DFT results

Formula	Symmetry	Case	Method	Result
MgYNO	P4/mmm	-	DFT-PBEsol	lowest optical phonon frequency at Γ (imaginary shown as negative) -54.56 cm^-1
Ir2Ni	Immm	-	DFT-PBEsol	lowest optical phonon frequency at Γ (imaginary shown as negative) 152.4 cm^-1; total EPC strength λ 0.335; electronic MFP λe (T = 300 K) 6.314 nm
La2Pt4ZnAg3	C222	(100) biaxial strain, ε = +2%	DFT-r2SCAN	lowest optical phonon frequency at Γ (imaginary shown as negative) 39.98 cm^-1
Sc2SbBi	P63/mmc	at 1.5 GPa	vdW-DF-cx	lowest optical phonon frequency at Γ (imaginary shown as negative) 59.39 cm^-1
Mg2GaSn	I4/mmm	-	PET-MAD-S 1.6 (machine-learned potential)	lowest optical phonon frequency at Γ (imaginary shown as negative) 83.26 cm^-1
Ta3In	P4/mmm	-	PET-OMAD-S (machine-learned potential)	lowest optical phonon frequency at Γ (imaginary shown as negative) 119.2 cm^-1
CdAlSbSe	R3m	-	CAM-B3LYP	lowest optical phonon frequency at Γ (imaginary shown as negative) 51.87 cm^-1
Al2Se5	C2/m	-	HSE06+D3(BJ)	lowest optical phonon frequency at Γ (imaginary shown as negative) -97.91 cm^-1
Mg5S4Te	I-4m2	+2.25% biaxial strain in the (001) plane, other dimensions held	SevenNet-0 (machine-learned potential)	lowest optical phonon frequency at Γ (imaginary shown as negative) 57.38 cm^-1
VCuSe2	P6_3mc	-	PET-OMat-S (machine-learned potential)	lowest optical phonon frequency at Γ (imaginary shown as negative) 43.55 cm^-1
L12 TiRh3	-	+3% axial strain along [001] at fixed cross-section	DFT-PBEsol	lowest optical phonon frequency at Γ (imaginary shown as negative) 155.3 cm^-1
Ga3AlN3As	P3m1	-	DFT-r2SCAN	lowest optical phonon frequency at Γ (imaginary shown as negative) 67.50 cm^-1
ZrSi4C5	I-4	-	DFT-HSE06	lowest optical phonon frequency at Γ (imaginary shown as negative) 235.1 cm^-1
In2GaAsSb2	P3m1	+0.75% biaxial strain in the (0001) plane	SevenNet-0+D3(BJ) (machine-learned potential)	lowest optical phonon frequency at Γ (imaginary shown as negative) 21.18 cm^-1
NaBSiS4	I-4	-	PET-OMAD-S (machine-learned potential)	lowest optical phonon frequency at Γ (imaginary shown as negative) 84.35 cm^-1
Mg2ZnN2	C2/m	-	PET-OMat-S (machine-learned potential)	lowest optical phonon frequency at Γ (imaginary shown as negative) 106.8 cm^-1; mean κ_lat (T = 300 K) 6.291 W m⁻¹ K⁻¹; mean κ_lat of the monoisotopic crystal at T = 300 K 6.455 W m⁻¹ K⁻¹